First-principles data

According to B2GP-PLYP-D3(BJ)//ωB97X-D3(BJ), gaseous MnCp(CO)(SMe2)⁻ (quartet, in loosely held pieces, anion of: carbonyl(cyclopentadienyl)(dimethyl sulfide)manganese) (remark: a ground state's spin is unsure) has an electronic energy of the doublet relative to the quartet of -0.24 eV.